monoclinic Cu3AgHg2Sn2Te8 [C2] by PET-MAD-S 1.6 (machine-learned potential) => average volume per atom 31.3 Å^3/atom
trigonal indium(III) antimonide [P3m1], N_Sb, on 1 of 18 sublattice sites by PBE0+SOC (remark: doubtful: the run may have ended in a false, metastable or unconverged electronic or spin state) => computed max. energy gap near EF 0.501 eV, computed energy separation between the highest filled and lowest empty states 0.501 eV [expt.: undoped InSb (F-43m): band gap = 0.17 eV (298 K)]
HfNbMn2 [Fm-3m], neutral Mn-on-Hf antisite, 32-atom cell by BEEF-vdW (remark: doubtful: the run may have ended in a false, metastable or unconverged electronic or spin state) => mean density of states in a window of roughly ±0.4 eV centred on EF 0.885 states/eV per atom, electron spin polarization in an energy window around EF -3.04 %, total spin moment ms of the cell 1.458 μB, highest spin moment of any atom 0.362 μB
FrCdI3 [C2/m], (001) surface, 12.2 Å film by HISS+SOC (remark: doubtful: it includes the strain energy of another functional's geometry) => surface energy σ 0.04 J m⁻²
orthorhombic ordered HfS0.5Se1.5 [Pmn21], atomically thin sheet, 3-layer by DFT (LDA) (remark: doubtful) => E_vac − E_VBM 5.71 eV
triclinic Ga3AlAsSb3 [P1], v_Ga^0 (site 1 of 3), supercell size: 32 atoms by DFT (LDA) => computed energy separation between the highest filled and lowest empty states 0.000 eV
V2GaC [P63/mmc], (11-20) surface, 5.8 Å film by PET-OMat-S (machine-learned potential) => surface energy σ 2.60 J m⁻²
Ta5Co [Cmmm], (010) surface, 13.3 Å film by HSE12 => work function Φ 4.83 eV
monoclinic Rb2K2AuBr2Cl [P2/m] by HLE17 => effective mass of electrons 0.87 mₑ
NbRuRhAl, slab model of the (110) surface, thickness ~8 Å, Ti replacing the outermost Al atoms by HSEsol => work function Φ 4.71 eV
AlB2-type hafnium diboride, Re_Hf, on 1 of 8 sublattice sites by PET-OMat-S (machine-learned potential) => substitution energy E_sub 3.37 eV
Ti5Sb [Cmmm] by DFT-PBEsol (remark: without LO-TO splitting) => top zone-centre optical mode 281 1/cm
tetragonal CaY2Ru(110) [P4/mmm], slab thickness = 7.2 Å by DFT-PBEsol => surface energy σ 1.00 J m⁻²
tetragonal TiCo2Al3 [P4/mmm], Ti_Co^0, pure-element reservoirs, 24-atom supercell by DFT-r2SCAN => defect formation energy 1.86 eV
ZrTiSi4 [P-1], (010) surface, 15.1 Å film by WC => mean density of states in a window of roughly ±0.2 eV centred on EF 0.383 states/eV per atom
monoclinic ZrTe2S [P21/m] by MN12-SX => computed band gap 0.00 eV